First-principles data

Within r2SCAN meta-GGA, NaCa5O6 [#12] is found to have a Fermi-level density of states of 0.63 per eV per atom.
Within r2SCAN meta-GGA, MnSiON [Pca21] is found to have a Fermi-level density of states of 0.033 per eV per atom.
CaIn2Bi [I-4m2] was studied in r2SCAN+rVV10, where its Fermi-level density of states equals 0.38 per eV per atom.
Within r2SCAN meta-GGA, Ba8In3 [#2] is found to have a Fermi-level density of states of 0.39 per eV per atom.
CaLa2Ag9 [#166] was studied in r2SCAN meta-GGA, where its Fermi-level density of states equals 0.63 per eV per atom.
Within r2SCAN meta-GGA, CaScSe2 [#166] is found to have a Fermi-level density of states of 0.48 per eV per atom.
Sr3LaIr8 [#160] was studied in r2SCAN meta-GGA, where its Fermi-level density of states equals 0.72 per eV per atom.
Within r2SCAN meta-GGA, Ca2Pt6Sb [#12] is found to have a Fermi-level density of states of 0.50 per eV per atom.